DFT results

Co-Pt-Ni-Cu compound CoPtNi₄Cu₂ (P3m1, trigonal), external pressure of 2.5 GPa by GGA-PBE -> calculated band gap 0.00 eV
Ru-Rh compound Ru₃Rh (P-6m2, hexagonal) by r²SCAN -> N(E) within ~0.2 eV of EF 0.816 states/eV per atom, average Fermi velocity 5.557 10⁵ m/s
AlBNP (P-6m2, hexagonal), external pressure of 1 GPa by PBE+D3(BJ) -> atomic volume 14.4 A^3/atom
Ni2PdIn3 (Cmmm) by GGA-PBEsol -> atomic volume 17.9 A^3/atom
K4ZnP2 (C2221), +3% biaxial strain in the (001) plane by r²SCAN -> first-shell Zn bond distance (max.) 2.194 angstrom, strain along the (001) plane normal -1.701 %
ordered Ge₀.₅Sn₀.₅O (P4mm, tetragonal), external pressure of 2 GPa by PBE+D3 -> calculated band gap 0.47 eV
HfTiTa2Nb2C6 (P3m1), +2.4% uniaxial strain along [0001] by GGA-PBEsol -> lattice parameter a 3.130 angstrom, cell parameter along the c axis 15.76 angstrom, mass density 10.51 g/cm³, average nearest-neighbor distance 2.223 angstrom, shortest bond length from Nb to its first coordination sphere 2.232 angstrom, first-shell Nb bond distance (max.) 2.243 angstrom
ordered Ga₀.₅Al₀.₅N (P3m1, trigonal) by GGA-PBE -> atomic volume 11.2 A^3/atom